According to r2SCAN, Ga5AlCu2Gd2 (Amm2) has a net magnetic moment of 1.42 μB/atom.

According to vdW-DF2, Ru5Rh3 (P2/m) (P = 6 GPa) has a density of states within about 0.2 eV of the Fermi level of 0.999 states/eV per atom.

According to vdW-DF, Ga4Ti2Hf (Immm) (P = 4 GPa) has a density of states within about 0.2 eV of the Fermi level of 0.464 states/eV per atom.

At the HSE06 level, C26H18N4Ni (Cmc2_1) (P = 4 GPa) shows a theoretical smallest direct gap of 1.994 eV.

At the LDA level, Co3Pd5 (P4/mmm) (+3% biaxial strain in the (001) plane, other dimensions held) shows a net magnetic moment of 0.93 μB/atom.

According to HSE06, iron antimonate (FeSbO4) (I4_1md) (biaxially strained by -2.4% in the (001) plane) has a theoretical smallest direct gap of 3.352 eV, an energy relative to the unstrained cell of 14.55 meV/atom and a mean in-plane stress, positive in tension of -9.122 GPa.

At the r2SCAN level, AuCu3S2 (R32) (+4.5% [0001] uniaxial strain) shows a mean electron effective mass of 0.60 m_e.

At the r2SCAN level, AlB4N5 (I-4) (+3% [001] uniaxial strain) shows a hole mass (harmonic mean over directions) of 0.581 m_e, an energy relative to the unstrained cell of 10.03 meV/atom and a uniaxial stress, positive in tension of 16.56 GPa.